DFT results

When Li3NdTe3 (R-3) is calculated with the study of doping limits (r²SCAN+rVV10, against HSE06's band edges), the n-type pinning energy below the CBM is 0.12 eV, the p-type doping limit above the VBM is 1.08 eV and the min(n-type doping limit below CBM, p-type doping limit above VBM) is 0.12 eV.
We ran the study of doping limits (r²SCAN+rVV10, against HSE06's band edges) on Hg2ZnTe2S (Cmc21) and found that its n-type pinning energy below the CBM is -0.28 eV.
We ran the study of doping limits (r²SCAN, against HSE06's band edges) on Ca3SnSe4 (P4/mmm) and found that its n-type pinning energy below the CBM is 0.56 eV and its p-type doping limit above the VBM is -0.96 eV.
When YInS3 (P212121) is calculated with the study of doping limits (r²SCAN, against HSE06's band edges), the n-type pinning energy below the CBM is 0.37 eV.
We ran the study of doping limits (r²SCAN, against HSE06's band edges) on Sc2S3 (Fddd) and found that its n-type pinning energy below the CBM is -0.74 eV, its p-type doping limit above the VBM is 0.67 eV and its min(n-type doping limit below CBM, p-type doping limit above VBM) is -0.74 eV.
When K2Cd3SnP4 (Cm) is calculated with the study of doping limits (r²SCAN, against HSE06's band edges), the n-type pinning energy below the CBM is -0.54 eV and the p-type doping limit above the VBM is 0.07 eV.
We ran the study of doping limits (r²SCAN, against HSE06's band edges) on BeCdSi2P4 (I-4) and found that its n-type pinning energy below the CBM is 0.13 eV and its p-type doping limit above the VBM is 0.35 eV.
We ran the study of doping limits (r²SCAN, against HSE06's band edges) on α-AgSbS2 (C2/c) and found that its n-type pinning energy below the CBM is 0.60 eV.
We ran the study of doping limits (r²SCAN, against HSE06's band edges) on CaWO4 (I41/a) and found that its n-type pinning energy below the CBM is 0.49 eV and its p-type doping limit above the VBM is 1.40 eV.
We ran the study of doping limits (r²SCAN, against HSE06's band edges) on MgZn4Se5 (P3m1) and found that its n-type pinning energy below the CBM is -0.14 eV and its p-type doping limit above the VBM is -0.24 eV.
When RbAlI3 (P21/c) is calculated with the study of doping limits (r²SCAN+rVV10, against HSE06's band edges), the n-type pinning energy below the CBM is 1.59 eV and the p-type doping limit above the VBM is 0.49 eV.
When RbBiS2 (R-3m) is calculated with the study of doping limits (r²SCAN+rVV10, against HSE06's band edges), the n-type pinning energy below the CBM is -0.02 eV and the p-type doping limit above the VBM is 0.60 eV.
When ZrGa8C7 (R-3m) is calculated with the study of doping limits (r²SCAN, against HSE06's band edges), the n-type pinning energy below the CBM is -0.69 eV and the p-type doping limit above the VBM is 0.02 eV.
We ran the study of doping limits (r²SCAN+rVV10, against HSE06's band edges) on AgOCN (P21/m) and found that its n-type pinning energy below the CBM is 2.44 eV.
When Mg2Ge2As3P (C2) is calculated with the study of doping limits (r²SCAN, against HSE06's band edges), the n-type pinning energy below the CBM is 0.24 eV, the p-type doping limit above the VBM is 0.21 eV and the max(n-type doping limit below CBM, p-type doping limit above VBM) is 0.24 eV.
We ran the study of doping limits (r²SCAN, against HSE06's band edges) on kesterite Cu2BeSnSe4 and found that its n-type pinning energy below the CBM is 0.428 eV and its p-type doping limit above the VBM is 0.05 eV.